Simulation summary

Cu2InGaSe4 [I-4]; r2SCAN; mass-specific heat capacity at 300 K: 0.306 J g⁻¹ K⁻¹
Y3ScO6 [Cmc21]; r2SCAN; rms vibrational amplitude of Y in the a direction at 298 K: 0.069 Å; u_rms(Y) along b at 298 K: 0.066 Å; rms thermal displacement of Y atoms parallel to c at 298 K: 0.066 Å; rms vibrational amplitude of Sc in the a direction at 298 K: 0.078 Å; u_rms(Sc) along b at 298 K: 0.068 Å; rms thermal displacement of Sc atoms parallel to c at 298 K: 0.059 Å
CuAuS4 [P2/c], electrons as charge carriers; HSE06 with spin–orbit coupling; (PF/τ)_max (300 K): 22 ×10¹⁰ W/(m K² s); (PF/τ)_max (600 K): 46 ×10¹⁰ W/(m K² s); (PF/τ)_max (900 K): 61 ×10¹⁰ W/(m K² s)
PrP3O9·3H2O [P-6]; r2SCAN; max. EO coefficient r_ij: 0.87 pm/V; maximum n³r: 3.38 pm/V; max. EO figure of merit n³r/ε_r (ε_r parallel to the field): 0.53 pm/V